Q: What does HSE06 (relaxed in HSE06) give for H at an interstitial site in amorphous In-Zn oxide (In:Zn = 2:1 at. ratio) (N = 168 atoms, sample 8, EF − E_CBM = 0, with respect to ½H2) (remark: a learned potential made the glass; not checked against measurements)?
A: The formation energy at the most stable site in charge state -1 (hydride only at charge -1) is 1.07 eV and the minimum E_form over sites (q = -1, hydroxyl next to 2 trapped electrons) is 0.37 eV.

Task: estimate the DFT-HSE06 result for V_O in a-In-Ga-Zn-O (In:Ga:Zn = 3:2:1) (N = 174 atoms, sample 2, EF − E_CBM = 0, with respect to ½O2) (remark: a learned potential made the glass; not checked against measurements).
Answer: formation energy of the most favorable site in the 0 charge state 1.52 eV

Task: estimate the DFT-r2SCAN result for H at an interstitial site in amorphous In-Ga oxide (In:Ga = 2:1 at. ratio) (N = 180 atoms, sample 2, EF − E_CBM = 0, with respect to ½H2) (remark: a learned potential made the glass; not checked against measurements).
Answer: formation energy of the most favorable site in the +1 charge state -1.26 eV and formation energy at the most stable site in charge state -1 (hydride only at charge -1) 1.30 eV

Q: What does DFT-HSE06 give for H at an interstitial site in amorphous In-Ga-Zn oxide (In:Ga:Zn = 1:2:1 at. ratio) (N = 171 atoms, sample 4, EF − E_CBM = 0, with respect to ½H2) (remark: a learned potential made the glass; not checked against measurements)?
A: The formation energy of the most favorable site in the +1 charge state is -1.12 eV and the formation energy at the most stable site in charge state -1 (hydride only at charge -1) is 0.73 eV.

Task: estimate the DFT-HSE06 result for interstitial H in amorphous In2O3 (180-atom sample no. 4, Fermi level at the conduction band minimum, against ½H2) (remark: a learned potential made the glass; not checked against measurements).
Answer: formation energy of the most favorable site in the +1 charge state -1.73 eV and formation energy at the most stable site in charge state -1 (hydride only at charge -1) 0.62 eV

Q: What does HISS give for an O vacancy in amorphous In-Ga-Zn oxide (In:Ga:Zn = 2:1:1) (171-atom sample no. 2, Fermi level at the conduction band minimum, against ½O2) (remark: a learned potential made the glass; not checked against measurements; corrected for the glass's own relaxation)?
A: The formation energy of the most favorable site in the +2 charge state is 3.08 eV.

Q: What does HISS give for interstitial H in amorphous In-Ga-Zn oxide (In:Ga:Zn = 2:2:1) (168-atom sample no. 1, Fermi level at the conduction band minimum, against ½H2) (remark: a learned potential made the glass; not checked against measurements)?
A: The formation energy of the most favorable site in the +1 charge state is -0.59 eV and the formation energy at the most stable site in charge state -1 (hydride only at charge -1) is 0.49 eV.

Q: What does HISS give for hydrogen interstitial in melt-quenched amorphous InGaZnO4 (270 K/ps) (N = 168 atoms, sample 3, EF − E_CBM = 0, with respect to ½H2) (remark: a learned potential made the glass; not checked against measurements)?
A: The formation energy of the most favorable site in the +1 charge state is -1.13 eV and the formation energy at the most stable site in charge state -1 (hydride only at charge -1) is 0.29 eV.

Q: What does DD-PBE0 give for O vacancy in amorphous Ga–Zn–O with a cation ratio Ga:Zn of 2:1 (N = 168 atoms, sample 6, EF − E_CBM = 0, with respect to ½O2) (remark: a learned potential made the glass; not checked against measurements)?
A: The formation energy of the most favorable site in the +2 charge state is 5.06 eV.

Task: estimate the DFT-r2SCAN result for H at an interstitial site in amorphous In-Ga oxide (In:Ga = 1:5 at. ratio) (N = 180 atoms, sample 8, EF − E_CBM = 0, with respect to ½H2) (remark: a learned potential made the glass; not checked against measurements).
Answer: formation energy of the most favorable site in the +1 charge state -0.78 eV, formation energy at the most stable site in charge state -1 (hydride only at charge -1) 0.59 eV and minimum E_form over sites (q = -1, hydroxyl next to 2 trapped electrons) -0.02 eV

Q: What does DD-PBE0 give for O vacancy in amorphous In–Zn–O with a cation ratio In:Zn of 1:3 (N = 153 atoms, sample 1, EF − E_CBM = 0, with respect to ½O2) (remark: a learned potential made the glass; not checked against measurements)?
A: The formation energy of the most favorable site in the +2 charge state is 2.68 eV and the formation energy of the most favorable site in the 0 charge state is 2.48 eV.

Task: estimate the HISS result for H at an interstitial site in amorphous Ga-Zn oxide (Ga:Zn = 1:5 at. ratio) (N = 150 atoms, sample 4, EF − E_CBM = 0, with respect to ½H2) (remark: a learned potential made the glass; not checked against measurements).
Answer: formation energy of the most favorable site in the +1 charge state -0.41 eV and formation energy at the most stable site in charge state -1 (hydride only at charge -1) -0.22 eV